crystal  space group  functional  share of polar phonons in the pure crystal's scattering of holes at 600 K [%]  ratio of the best axis's peak power factor with holes at 600 K by AMSET to the worst axis's at that doping  peak power factor with holes at 600 K by AMSET along the best axis [μW/(cm K²)]  conductivity with 10¹⁹ holes per cm³ at 600 K by AMSET [S/cm]  mobility with 10¹⁹ holes per cm³ at 600 K by AMSET [cm²/(V s)]
Y2ScN3  P-3m1  AMSET without the carriers' screening of phonons (r²SCAN's bands fitted to HSE06's, with spin-orbit coupling)  99  1.1  15.4  39  24
Al2O7Si2  C2/c, #15  AMSET without the carriers' screening of phonons (r²SCAN's bands fitted to HSE06's, with spin-orbit coupling)  96  1.5  1.9  1  1
Nb2Pd3Se8  Pbam  AMSET without the carriers' screening of phonons (r²SCAN's bands fitted to HSE06's, with spin-orbit coupling)  80  8.8  41.0  26  16
Cd4Se6Si  Cc, #9  AMSET without the carriers' screening of phonons (r²SCAN's bands fitted to HSE06's, with spin-orbit coupling)  97  2.4  8.3  6  3
ordered ZnSe0.25S0.75  Pmn21, #31  AMSET without the carriers' screening of phonons (r²SCAN's bands fitted to HSE06's, with spin-orbit coupling)  96  1.3  10.7  10  7
Br4KTl  Pnna, #52  AMSET without the carriers' screening of phonons (r²SCAN's bands fitted to HSE06's, with spin-orbit coupling)  98  1.3  0.5  1  0.0
chalcopyrite AlCuTe2  -  AMSET without the carriers' screening of phonons (r²SCAN's bands fitted to HSE06's, with spin-orbit coupling)  93  1.1  25.0  78  49
ordered Mg0.5Hg0.5Te  R3m, #160  AMSET without the carriers' screening of phonons (r²SCAN's bands fitted to HSE06's, with spin-orbit coupling)  95  1.9  9.6  30  19
AgCuSiTe4Zn  I-4, #82  AMSET without the carriers' screening of phonons (r²SCAN's bands fitted to HSE06's, with spin-orbit coupling)  93  1.1  24.1  100  62
CuIn5Te8  P-42m, #111  AMSET without the carriers' screening of phonons (r²SCAN's bands fitted to HSE06's, with spin-orbit coupling)  93  201.6  12.8  37  23
ordered SrSe0.75S0.25  R-3m, #166  AMSET without the carriers' screening of phonons (r²SCAN's bands fitted to HSE06's, with spin-orbit coupling)  98  4.5  3.2  6  4
chalcopyrite CdSiAs2  I-42d  AMSET without the carriers' screening of phonons (r²SCAN's bands fitted to HSE06's, with spin-orbit coupling)  94  1.0  27.1  100  62
BaGe2O5  Cmce, #64  AMSET without the carriers' screening of phonons (r²SCAN's bands fitted to HSE06's, with spin-orbit coupling)  96  175.6  2.8  1  1
Ba3OSb3Ta  Pnma, #62  AMSET without the carriers' screening of phonons (r²SCAN's bands fitted to HSE06's, with spin-orbit coupling)  98  30.9  8.8  8  5
CoScTe  F-43m, #216  AMSET without the carriers' screening of phonons (r²SCAN's bands fitted to HSE06's, with spin-orbit coupling)  96  1.0  36.4  81  51
As2S5  Fdd2, #43  AMSET without the carriers' screening of phonons (r²SCAN's bands fitted to HSE06's, with spin-orbit coupling)  83  2.5  6.1  3  2